- Ti2RhPtCu2Al2 (P-4m2): HISS+SOC DOS near EF (about ±0.4 eV) 0.411 states/eV per atom
- MgCd5Ga2 (Amm2, #38): DFT-r2SCAN V/N 20.8 Å³/atom
- Sr2LaAg6 (P6/mmm, #191), (10-10)-oriented surface, thickness t = 7.1 Å: DFT-HSE06 (remark: doubtful: it includes the strain energy of another functional's geometry) surface energy γ 0.69 J/m²
- Mn5Rh (P-62m), (10-10) surface, 7.5 Å film: DFT-PBEsol (remark: doubtful) DOS near EF (about ±0.2 eV) 0.964 states/eV per atom, spin polarization near the Fermi level 5.93 %, max. atomic spin moment ms 3.655 μB